Computed values

| formula | symmetry | system | theory | refractive index at 589 nm with excitons |
|---|---|---|---|---|
| GaAlN2 | P3m1 | -2.4% biaxial strain in the (10-10) plane | HSE06+BSE | 2.281 |
| tetragonal SiS2 | I-42d | -1.6% biaxial strain in the (001) plane | G0W0+BSE | 2.414 |
| trigonal silver dicyanamide (AgC2N3) | - | +6.75% shear strain between [0001] and [11-20] | HSE06+BSE | 2.108 |
| rhombohedral LaGaO3 | R-3c | -1% uniaxial strain along [0001] | HSE06+BSE | 2.181 |
| ScIn2AlN4 | R-3m | - | HSE06+BSE | 2.827 |
| CdSnSiO5 | C2/c | at 4 GPa | HSE06+BSE | 1.883 |
| B3 BeSe | - | - | HSE06+BSE | 2.608 |
| La2InGaO6 | R-3 | - | HSE06+BSE | 2.189 |